DFT results

compound & space group & method & mean density of states in a window of roughly ±0.2 eV centred on EF [states/eV per atom] \\
\hline
GaHf₄N₂Zn & P6̄m2 & mBEEF & 0.297 \\